{"formula": "amorphous In-Ga-Zn-O (In:Ga:Zn = 4:2:3)", "case": "In atom (bonded to 5 O; 3.83 Å from the defect) at interstitial H (charge +1; as a hydroxyl; nearest metals Zn at 2.5 Å, In at 2.6 Å, In at 2.9 Å, In at 3.1 Å and Ga at 3.2 Å)", "xc": "r²SCAN", "remark": "not checked against measurements; a learned potential made the glass; without the cell's charged background, about 0.2 eV higher per unit of positive charge; with the core hole its sign may differ", "In 1s BE shift (initial state only) vs. mean In BE of the defect-free film [eV]": 0.39, "initial-state In 1s core-level shift (CLS) from the same atom's binding energy in the pristine structure [eV]": 0.08}